First-principles data

At the rev-vdW-DF2 level, solid Ir2(cod)2(OEt)2 (molecular crystal, SG P2/c, 2 f.u./primitive cell) shows a density of 2.375 g/cm³ and a lattice constant along the unique axis of 6.279 Å.
According to r2SCAN+rVV10, HfO₂ in the monoclinic P21/c phase with cation-site fractions of 6.25% Al and 3.12% Ti and a compensating O-site vacancy fraction of 1.56% (zero stress, one Hf₂₉Al₂TiO₆₃ special quasirandom structure (SQS)) has a density of 9.604 g/cm³ and an effective polar phonon frequency of 338 cm-1.
At the r2SCAN+rVV10 level, tetragonal P42/nmc Hf₀.₅Zr₀.₅O₂ with Ga substituting 18.8% of the cation sites and charge-compensating vacancies on 4.69% of the O sites (zero stress, one Hf₁₃Zr₁₃Ga₆O₆₁ special quasirandom structure (SQS)) (remark: the tetragonal cell is distorted, and is tetragonal only on average) shows a density of 7.718 g/cm³ and an effective polar phonon frequency of 278 cm-1.
At the r2SCAN+rVV10 level, scandium-doped HfO₂ in the polar Pca2_1 phase, Sc on 6.25% of cation sites with compensating V_O on 1.56% of O sites ((001) film, +2% biaxial strain, one Hf₃₀Sc₂O₆₃ SQS) shows a density of 9.823 g/cm³ and an effective polar phonon frequency of 287 cm-1.
At the r2SCAN+rVV10 level, tetragonal (P42/nmc) Hf0.5Zr0.5O2 with Gd on 6.25% of the cation sites and compensating vacancies on 1.56% of the O sites (clamped to the polar phase's (001) plane at -2% biaxial strain, in its own lowest orientation, one quasi-random Hf15Zr15Gd2O63 cell) shows a density of 8.372 g/cm³ and an effective polar phonon frequency of 224 cm-1.
According to rev-vdW-DF2, solid In(tBu)3 (molecular crystal, SG P21/c, 4 f.u./primitive cell) has a density of 1.377 g/cm³ and a lattice constant along the unique axis of 9.263 Å.
At the r2SCAN+rVV10 level, P21/c ZrO₂ (+2% biaxial strain relative to the polar phase's (101) plane, lowest-energy orientation for this phase) shows a density of 6.166 g/cm³ and an effective polar phonon frequency of 353 cm-1.
According to r2SCAN+rVV10, wurtzite ZnO with Mg on 16.7% of the cation sites ((0001) film at +2% biaxial strain, one quasi-random Zn40Mg8O48 cell) has a density of 5.199 g/cm³, an effective polar phonon frequency (perpendicular to c) of 409 cm-1 and an effective polar phonon frequency (along c) of 368 cm-1.